filled skutterudite LaP<sub>12</sub>Ru<sub>4</sub>, uniaxially strained by +1% along [001]; r2SCAN meta-GGA; mass density: 5.721 g/cm³; average nearest-neighbour interatomic distance: 2.360 Å; minimum distance from Ru to its nearest neighbors: 2.363 Å; longest Ru–X distance (X = first-shell neighbor): 2.376 Å; mean ε<sub>trans</sub>: -0.240 %